[GGA-PBE] nickel bromide (NiBr2) (R-3m): energy of formation = -0.40 eV per atom [experiment: formation enthalpy = -212.2 kJ/mol (298 K)]
[r²SCAN] BaLaAlTiO6 (R3m): energy of formation = -3.48 eV per atom
[r2SCAN+rVV10] cupric oxide (CuO) (P4_2/mmc): energy of formation = -0.79 eV per atom [experiment: CuO (tenorite, C2/c): formation enthalpy = -157.3 kJ/mol, or -0.8152 eV/atom (298 K)]
[r2SCAN+D4] N3S3Cl3 (P2_1/m): energy of formation = 0.21 eV per atom
[r²SCAN] Ba3Mg2Cd4Zn6 (I4/mmm): energy of formation = -0.21 eV per atom
[r²SCAN] Co5Pt4H (I-4m2): energy of formation = -0.06 eV per atom
[r²SCAN] RbNaFe2O4 (P2_1): energy of formation = -1.77 eV per atom
[r²SCAN] Li2ZrBr6 (P-31c): energy of formation = -1.66 eV per atom
[r²SCAN] Li2CrS2Cl (R-3m): energy of formation = -1.55 eV per atom
[r²SCAN] Cs2TlFeF6 (Fm-3m): energy of formation = -2.71 eV per atom
[r2SCAN+U] BaMn3O4 (P2_1): energy of formation = -2.13 eV per atom
[r²SCAN] TbCuS2 (P21/c): energy of formation = -1.62 eV per atom